Formula  Space group  Case  Method  Remark  Harm. freq. [cm⁻¹]
InGaZnO4 (indium gallium zinc oxide)  P2/m, monoclinic  pair made of a Si-on-Ga substitution and an O interstitial (Si_Ga–O_i), Ga and Zn ordered in rows, charge -1, C1 symmetry, local vibrational mode: the 2nd highest of 4  RPBE at r2SCAN's lattice  its lab check passed, but had no case like this  890